Calculated properties

Q: What does r2SCAN give for diffusion of the pair of substitutional Ta and a vacancy on Al sites along the Σ5 (210)[001] symmetric tilt grain boundary in L12 Al3Sc (remark: not checked against measurements)?
A: The defect segregation energy, E_seg, from the Al3Sc bulk to the boundary (negative for attraction) is -1.32 eV.

Task: estimate the r2SCAN result for diffusion of the interstitial C along the coincidence interface of Al3Sc(111) with Ru(0001) (matched at 3:13 surface cells, rotated by 16.1°, Ru strained by 2.7% and 2.7%) (remark: this method missed its lab check; an idealized interface).
Answer: defect segregation energy, E_seg, from the Al3Sc bulk to the boundary (negative for attraction) -0.53 eV

Task: estimate the r2SCAN result for diffusion of the pair of substitutional S and a vacancy on Al sites along the coincidence interface of Al3Sc(111) with Ti(0001) (matched at 1:4 surface cells, rotated by 0°, Ti strained by -1.6% and -1.6%) (remark: this method missed its lab check; an idealized interface).
Answer: defect segregation energy, E_seg, from the Al3Sc bulk to the boundary (negative for attraction) -0.95 eV

Task: estimate the RPBE result for diffusion of the interstitial B along the coincidence interface of Al3Sc(111) with O-terminated α-quartz SiO2(0001) (matched at 3:4 surface cells, rotated by 30°, SiO2 strained by 1.7% and 1.7%) (remark: the same calculation in r2SCAN missed its lab check; an idealized interface; some host atoms leave their sites in the lowest form; depends on the coverage, as the displaced atoms near their own image; a lower structure may exist).
Answer: defect segregation energy, E_seg, from the Al3Sc bulk to the boundary (negative for attraction) -1.79 eV